1. trigonal Pa2MgO6(0001) (space group P-31m): r2SCAN IP 7.82 eV
2. triclinic VAg2Cs4AsTe8(001) (space group P-1): r2SCAN+rVV10 IP 4.27 eV
3. rhombohedral Sb2Te2S(0001) (space group R-3m): r2SCAN+rVV10 IP 5.02 eV
4. orthorhombic GaBiS3(010) (space group Ama2): r2SCAN+rVV10 IP 6.49 eV
5. monoclinic manganese disilicide(001) (space group C2/m), non-spin-polarized: r2SCAN IP 4.91 eV
6. orthorhombic LaAsS(100) (space group Pnma): r2SCAN IP 5.25 eV
7. orthorhombic GaLa3O6(110) (space group Cmc21): r2SCAN IP 4.96 eV
8. monoclinic In3AsTe3(010) (space group Cm): r2SCAN+rVV10 IP 5.07 eV
9. monoclinic TiNdO3Cl(001) (space group C2/m): r2SCAN (remark: 4f levels left out) IP 7.45 eV
10. orthorhombic Cd5MgCs4Te8(001) (space group I222): r2SCAN+rVV10 IP 3.23 eV
11. tetragonal Tm2O2Te(001) (space group I4/mmm): r2SCAN (remark: 4f levels left out) IP 6.08 eV
12. orthorhombic InPb2Te2Br(010) (space group Cmcm): r2SCAN+rVV10 IP 3.84 eV
13. orthorhombic WAl2O6(010) (space group Pbcn): r2SCAN IP 6.46 eV
14. (NH4)4KMgZn6In2F21 (space group C2), (100) surface: r2SCAN IP 6.12 eV
15. monoclinic Ta2Ca4O9(101) (space group P21/c): r2SCAN IP 6.06 eV
16. monoclinic sodium dihydrogen orthophosphate(001) (space group P21/c): r2SCAN IP 7.01 eV